Calculated properties

BaSr2GaO (space group P4/mmm) / optB86b-vdW / ΔEf -1.33 eV atom⁻¹
In3Ga5As8 (space group P3m1) / LDA (remark: doubtful: it includes the strain energy of another functional's geometry) / ΔEf -0.23 eV atom⁻¹
KRbTeSe (space group P3m1) / PET-OMAD-S (machine-learned potential) / ΔEf -0.84 eV atom⁻¹
Sn2Ge3SeTe4 (space group Imm2) / PET-OMat-S (machine-learned potential) / ΔEf -0.18 eV atom⁻¹
Ba2ScHfO6 (space group Fm-3m) / LDA / ΔEf -3.43 eV atom⁻¹
V2NbC2 (space group C2/c) / HSE06 (remark: doubtful: it includes the strain energy of another functional's geometry) / ΔEf -0.64 eV atom⁻¹
Ca2Al3SnGe4 (space group Cm) / PET-MAD-S 1.6 (machine-learned potential) / ΔEf -0.36 eV atom⁻¹
BaCa3S4 (space group Cmmm) / HSE06 / ΔEf -2.24 eV atom⁻¹